Calculated properties

Formula  Case  Method  Remark  Net spin on all the Ge atoms [electrons]  Net spin on all the O atoms [electrons]  Net spin on all the Si atoms [electrons]  Net spin on all the Y atoms [electrons]
quartz-type germanium(IV) oxide  Si_{Ge}-Y_{Ge}, charge 0, spin 1/2, about C1 symmetry  DD-PBE0 on HSE06 geometries  a lower, rearranged state exists  -0.01  1.01  0.00  -0.01